Simulation summary

formula; space group; system; functional; remark; result
silicon monoselenide (SiSe); Pnma, #62; -; r2SCAN+D4; -; bulk modulus 24 GPa
LiMg6GaO8; Fm-3m; (100) surface; r2SCAN; -; surface energy 1.05 J/m2
Cs₈MnAu₈I₁₅Br₈; P1, #1; -; r2SCAN+rVV10; -; calculated band gap 0.00 eV
CsTaWO6; Imma; (211) surface; r2SCAN; -; surface energy 1.02 J/m2
(201̄)-oriented Co₁₉Si₈B₄ surface; C2, #5; -; r2SCAN; -; surface energy 2.52 J/m2
aluminum monoselenide (AlSe); P6₃/mmc, #194; -; r2SCAN+rVV10; -; "elongation of the equilibrium shape 1; flatness of the equilibrium shape 5.52; share of the equilibrium shape on its main form of face 75 %; mean surface energy of the equilibrium shape 0.28 J/m²; formation energy of a 5 nm particle -0.731 eV per atom; sphericity of the equilibrium shape 0.59"
(110)-oriented MgZr₈ surface; I4/mmm, #139; -; r2SCAN; on the Zr side of (110), next to Zr; "barrier to splitting adsorbed H2O in r2SCAN 0.13 eV; energy of H2O's fragments side by side in r2SCAN -3.08 eV; transition-state energy for splitting H2O in r2SCAN -0.743 eV"
BaZnOTe; P6₃mc, #186; -; HSE06; -; calculated band gap 2.97 eV
Gd₂CF₂; P3̄m1, #164; -; HSE06; -; "calculated least direct gap 1.88 eV; calculated band gap with spin-orbit coupling 1.84 eV"
NiTi8Sn7F48; Fm-3m; -; PBE0; -; "density 3.01 g/cm³; energy above competing phases 30 meV/atom"
Zr3C2; R-3m; dilute Mg solute; r2SCAN; -; "heat of solution of Mg 1.68 eV; heat of solution of Mg at saturation 1.70 eV; change of volume by one atom of Mg -0.4 Å³"
BaCdSn3; I4mm; -; r2SCAN; -; volume 31.0 Å³/atom